DFT results

Formula & Space group & System & Theory & Remark & Result & lab value \\
\hline
HfGeO4 & I41/a & (001) surface, 10.4 Å film & DFT (PBE) & - & ionization potential (IP) 7.54 eV & - \\
ordered Mg₀.₈Zn₀.₂O & - & (100) slab, about 9 Å thick ({211} on the underlying cubic axes), with Cu for the outermost Mg & DFT (PBEsol) & - & DOS near EF (about ±0.2 eV) 0.654 states/eV per atom; spin polarization near the Fermi level -19.13 %; largest single-site spin moment (m_max) 0.201 μ_B & - \\
Sr₂CuO₄ & - & (001) slab, about 12 Å thick (on the ordered crystal's own axes), with Ca for the outermost Sr & DFT (LDA) & - & largest single-site spin moment (m_max) 0.015 μ_B & - \\
hexagonal ordered W₀.₇₅Mo₀.₂₅N & P6̄m2 & F incorporated on the N sublattice (F_{N}) (next to 6 W), 1 in 12 & DFT (PBE) & - & DOS near EF (about ±0.4 eV) 0.458 states/eV per atom & - \\
orthorhombic VTiSi₂ & Cmmm & Hf incorporated on the vanadium sublattice (Hf_{V}), 1 in 8 & DFT (r2SCAN) & - & DOS near EF (about ±0.4 eV) 0.634 states/eV per atom & - \\
TaIrSi & Pnma & (010) surface, 3.8 Å film & DFT (PBE) & - & DOS near EF (about ±0.2 eV) 0.818 states/eV per atom & - \\
monoclinic BiSb₃S₃Te₃ & Cm & - & PBE+D3(BJ) & - & lattice constant a 7.115 angstrom; unit-cell parameter b 4.103 angstrom; c 19.22 angstrom; crystallographic density Dx 6.283 g/cm³; ⟨dNN⟩ 2.869 angstrom; average distance d_avg from S to the 3 nearest atoms 2.777 angstrom & - \\
trigonal ordered In₀.₅Ga₀.₅S & P3̄m1 & two-dimensional structure, 2 layers & PBEsol+D3 & - & hole effective mass mh* harmonically averaged over directions 5.958 mₑ & - \\
BiSc₂SbTe₆ & - & two-dimensional structure & PW91 & doubtful & CBM depth below vacuum 4.36 eV & - \\
triclinic ordered Si₀.₅Ge₀.₅ & P1̄ & P incorporated on the Si sublattice (P_{Si}) (next to 1 Ge and 3 Si), 1 in 16 & DFT (PBE) & - & computed largest energy gap near the Fermi level 0.507 eV; computed occupied-unoccupied gap 0.000 eV & Si0.5Ge0.5 (alloy, amorphous): optical gap = 1.45 eV (film, hydrogenated a-Si,Ge:H, about 50 at.% Ge, glow discharge, Tauc plot) \\
MoPt2-type VNi₂ & - & (0 1 0)-oriented surface, 8.9 Å film & MEAM (force field) & - & E_surf 2.54 J/m2 & - \\
trigonal MoCrC₂ & P3̄m1 & - & PBE+D2 & doubtful: it includes the strain energy of another functional's geometry & formation energy -0.03 eV/atom & - \\